amorphous In-Ga-Zn oxide (In:Ga:Zn = 2:3:1), O atom (bonded to 2 In and 1 Ga at 1.86 to 2.29 Å), defect-free, quenched sample 1 / HSE06 on r²SCAN geometries (remark: such values missed their lab check; a learned potential made the glass) / ¹⁷O quadrupole coupling constant (C_Q): 5.14 MHz
W(110) with its terrace covered by 0.9 Cl per nm², etch step *WO2 + *Cl → WO2Cl(g) (the W is an adatom, and takes Cl from the terrace), surface unit cell of 1.13 nm² / r²SCAN+rVV10 (remark: not checked against measurements; a higher saddle may lie on the way) / kinetic barrier: 0.96 eV / reverse activation energy from the adsorbed products: 0.27 eV